First-principles data

rev-vdW-DF2 run on bilayer of BiTeBr (Br-Bi-Te from the bottom) on BiTeBr (Te-Bi-Br from the bottom) midway between AbC AbC and AbC BcA stacking, site letters run upward through the stack, cations lowercase and anions uppercase (remark: not checked against measurements; sensitive to the choice of valence shells) finished: interlayer sliding energy measured from the AbC AbC registry = 20.35 meV per unit cell, distance from the top atomic plane of the lower layer to the bottom atomic plane of the upper layer = 3.105 Å